Compound & System & Method & Remark & Result \\
\hline
iPrOH adsorbed on bare amorphous InGaZnO4 & intact molecule, surface coverage 0.86 nm^-2 & r2SCAN+rVV10 & one small patch, and a learned potential made the glass & surface deformation energy 0.32 eV; E$_{def}$(adsorbate) 0.10 eV; adsorbate-surface interaction energy E$_{int}$ at the adsorbed geometry -2.24 eV; E$_{ads}$,nl (nonlocal dispersion part of the adsorption energy) -0.28 eV \\
atomic F adsorbed on α-cristobalite SiO2(101) with 4.9 F per nm² & coverage 0.61 per nm² & r2SCAN+rVV10 & a bond of the surface opens & surface deformation energy 6.42 eV; adsorbate-surface interaction energy E$_{int}$ at the adsorbed geometry -7.44 eV; E$_{ads}$,nl (nonlocal dispersion part of the adsorption energy) -0.05 eV; ΔZPE_ads 0.07 eV; highest harmonic wavenumber of the adsorbate 946 cm^-1 \\
RuCp2 adsorbed on hydroxylated wurtzite ZnO(0001), with 5.6 bridging OH per nm² & coverage 0.92 per nm², intact & r2SCAN+rVV10 & the slab has an unscreened polarization field & surface deformation energy 0.04 eV; E$_{def}$(adsorbate) 0.00 eV; adsorbate-surface interaction energy E$_{int}$ at the adsorbed geometry -0.81 eV; E$_{ads}$,nl (nonlocal dispersion part of the adsorption energy) -0.51 eV \\
COS on the TiN(111) surface passivated by a complete layer of NH where the next N layer would be & intact molecule, surface coverage 1.08 nm^-2 & r2SCAN+rVV10 & an idealized termination; at best metastable, as a reacted form is lower in r2SCAN+rVV10 & surface deformation energy 0.00 eV; E$_{def}$(adsorbate) 0.00 eV; adsorbate-surface interaction energy E$_{int}$ at the adsorbed geometry -0.23 eV; E$_{ads}$,nl (nonlocal dispersion part of the adsorption energy) -0.17 eV; ΔZPE_ads 0.01 eV; highest harmonic wavenumber of the adsorbate 2095 cm^-1 \\
acetic acid adsorbed on bare Ge(100), with buckled dimers (p(2×2)) & intact molecule, surface coverage 0.78 nm^-2 & r2SCAN+rVV10 & - & surface deformation energy 0.11 eV; E$_{def}$(adsorbate) 0.19 eV; adsorbate-surface interaction energy E$_{int}$ at the adsorbed geometry -1.30 eV; E$_{ads}$,nl (nonlocal dispersion part of the adsorption energy) -0.19 eV \\
(2,4-dimethylpentadienyl)(ethylcyclopentadienyl)ruthenium adsorbed on hydroxylated α-Al2O3(0001), with 15.3 bridging OH per nm² & intact molecule, surface coverage 0.73 nm^-2 & r2SCAN+rVV10 & - & surface deformation energy 0.04 eV; E$_{def}$(adsorbate) 0.06 eV; adsorbate-surface interaction energy E$_{int}$ at the adsorbed geometry -1.15 eV; E$_{ads}$,nl (nonlocal dispersion part of the adsorption energy) -0.64 eV \\
trisilylamine adsorbed on bare Co(0001) & intact molecule, surface coverage 1.19 nm^-2 & r2SCAN+rVV10 & at best metastable, as a reacted form is lower in r2SCAN+rVV10 & surface deformation energy 0.25 eV; E$_{def}$(adsorbate) 3.95 eV; adsorbate-surface interaction energy E$_{int}$ at the adsorbed geometry -8.47 eV; E$_{ads}$,nl (nonlocal dispersion part of the adsorption energy) -0.83 eV \\
Hf(NEtMe)4 adsorbed on Si(100)-(2×1), with one NH2 and one H on each dimer, and every NH2 on the same side of the row & coverage 0.42 per nm², intact & r2SCAN+rVV10 & - & surface deformation energy 0.20 eV; E$_{def}$(adsorbate) 0.64 eV; adsorbate-surface interaction energy E$_{int}$ at the adsorbed geometry -1.76 eV; E$_{ads}$,nl (nonlocal dispersion part of the adsorption energy) -0.72 eV \\
Hf(NEtMe)4 adsorbed on a free monolayer of WSe2 & intact molecule, surface coverage 0.66 nm^-2 & r2SCAN+rVV10 & - & surface deformation energy 0.00 eV; E$_{def}$(adsorbate) 0.11 eV; adsorbate-surface interaction energy E$_{int}$ at the adsorbed geometry -0.95 eV; E$_{ads}$,nl (nonlocal dispersion part of the adsorption energy) -0.74 eV \\
SiMeCl3 adsorbed on bare RuAl(110) & intact molecule, surface coverage 1.00 nm^-2 & r2SCAN+rVV10 & at best metastable, as a reacted form is lower in r2SCAN+rVV10 & surface deformation energy 0.07 eV; E$_{def}$(adsorbate) 0.02 eV; adsorbate-surface interaction energy E$_{int}$ at the adsorbed geometry -1.03 eV; E$_{ads}$,nl (nonlocal dispersion part of the adsorption energy) -0.44 eV \\
Hf(NEt2)4 adsorbed on hydroxylated monoclinic ZrO2(-111), with 4.5 bridging OH per nm² & intact molecule, surface coverage 0.56 nm^-2 & r2SCAN+rVV10 & at best metastable, as a reacted form is lower in r2SCAN+rVV10 & surface deformation energy 0.59 eV; E$_{def}$(adsorbate) 1.97 eV; adsorbate-surface interaction energy E$_{int}$ at the adsorbed geometry -4.34 eV; E$_{ads}$,nl (nonlocal dispersion part of the adsorption energy) -1.27 eV \\
atomic F adsorbed on fluorinated β-Ga2O3(010), with 2.9 terminal F and 8.7 bridging F per nm² & coverage of 0.73 nm⁻² & r2SCAN+rVV10 & the surface is metastable, as it has a lower form; a bond of the surface opens & surface deformation energy 3.17 eV; adsorbate-surface interaction energy E$_{int}$ at the adsorbed geometry -4.83 eV; E$_{ads}$,nl (nonlocal dispersion part of the adsorption energy) -0.07 eV; ΔZPE_ads 0.06 eV; highest harmonic wavenumber of the adsorbate 490 cm^-1 \\